First-principles data

Al₂TaTi (space group C2/m), -0.75% uniaxial strain along [010]
functional: MACE-MPA-0 (machine-learned potential)
volume: 16.3 Å³/atom

Pb2ZrHfO6 (space group I4mm)
functional: MACE-MPA-0 (machine-learned potential)
volume: 14.9 Å³/atom

ZrHfSrBaO₆ (space group Pmmm), +1% uniaxial strain along [001]
functional: LDA
remark: doubtful
hole effective mass (harmonic mean over directions): 1.204 m₀

Al₃GaZn₂O₈ (space group Cm), +2.4% biaxial strain in the (100) plane
functional: LDA
computed electronic band gap: 2.40 eV